Computed values

B12Co2V5 in Immm was studied in r2SCAN, where its net magnetization equals 0.0 μ_B/atom. FeSiTa in Pnma was studied in PBE, where its crystal density equals 10.93 g/cm3, its ΔE vs. competing phases equals -86 meV per atom, its E_coh equals 6.49 eV per atom and its density of states at the Fermi energy equals 0.82 per eV per atom. Within r²SCAN+rVV10, Ba(OH)2·H2O in Imm2 is found to have an atomic volume of 10 Å3/atom. MnTe3V2 in P-3m1 was studied in r2SCAN, where its maximum local magnetic moment equals 4.50 Bohr magnetons, its μ_0M_s equals 0.00 T and its FM stabilisation energy against the most favourable competing order equals -30.7 meV per magnetic atom. Within r2SCAN, half-Heusler GeIrTa is found to have a calculated min. direct gap of 1.99 eV. Within r²SCAN+rVV10, AsCsPb in P3m1 is found to have an elastic shear modulus of 12 GPa and a tensile modulus of 32 GPa. Within r²SCAN+rVV10, AgCs2NbS4 in Fddd is found to have an E_f of -1.2 eV per atom. B2CsNbO6 in Pmn21 was studied in r²SCAN+rVV10, where its net magnetization equals 0.0 μ_B/atom. BLiS2 in Pna21 was studied in r2SCAN, where its calculated energy band gap equals 3.7 eV. Ge2S5Sr in C2 was studied in r2SCAN, where its atomic volume equals 25 Å3/atom. Within r2SCAN, BrHfN in Pmmn is found to have a crystal density of 6.86 g/cm3, a ΔE vs. competing phases of -151 meV per atom and an E_coh of 6.07 eV per atom. double perovskite Ba2YBiO6 in Fm-3m was studied in HSE06, where its calculated energy band gap equals 3.8 eV. Within r²SCAN+rVV10, Ba4CaSbTl2 in I4/mcm is found to have a net magnetization of 0.1 μ_B/atom. the CoCuO2 delafossite(11-20) surface (against: water) was studied in band alignment (HSE06, as a correction to r²SCAN), where its height of the HSE06 conduction band edge above the water reduction level at pH 7 equals 0.80 eV, its band-edge overpotential for oxygen evolution χ(O₂) at pH 7 (HSE06) equals 0.42 eV and its lesser of the available HER and OER overpotentials in neutral water at the HSE06 level equals 0.42 eV. Y6Fe14Co8Al in Fm-3m was studied in r2SCAN, where its atomic volume equals 15 Å3/atom. BHgTi in P-3m1 was studied in r2SCAN, where its E_f equals -0.6 eV per atom. Within r2SCAN, Pb3Se2Ta in P-6m2 (no spin) is found to have an atomic volume of 27 Å3/atom. Within r²SCAN+U, Cr2K3O6Y in C2/m is found to have an E_f of -2.4 eV per atom. Within r2SCAN, AlCsF4 in I41/a is found to have an E_f of -3.6 eV per atom. O6Sr2TaY in I4/m was studied in PBE, where its crystal density equals 6.23 g/cm3, its ΔE vs. competing phases equals 17 meV per atom and its E_coh equals 6.59 eV per atom. FeNiSe4 in P21/c was studied in r2SCAN, where its E_f equals -0.3 eV per atom. Within HSE06, KTl2AlF6 in Fm-3m is found to have a net magnetization of 0.0 μ_B/atom. Within r²SCAN+rVV10, KInTe2 in I4/mcm is found to have a compression modulus of 22 GPa. BaBiS4Sr in P-1 was studied in r²SCAN+rVV10, where its atomic volume equals 28 Å3/atom. Within PBE, I6NaSrY in P-31c is found to have an atomic volume of 45 Å3/atom. Within HSE06, Cs2LiIrCl6 in P-3m1 is found to have a calculated min. direct gap of 3.59 eV. Within r2SCAN, MnOs2Zr3 in P4/mmm is found to have an E_f of -0.4 eV per atom. Within r2SCAN, Hf6Ta7B16 in Imm2 is found to have an E_f of -0.9 eV per atom. Within r²SCAN+U, CaF6Mo in P42/nnm is found to have an E_f of -3.3 eV per atom. FeMgO6Si2 in I4/m was studied in r²SCAN+U, where its net magnetization equals 0.0 μ_B/atom. P2Ra2Th in R-3m was studied in r²SCAN+rVV10, where its atomic volume equals 38 Å3/atom. Within r2SCAN, BO3Y in Pnma is found to have an E_f of -3.3 eV per atom.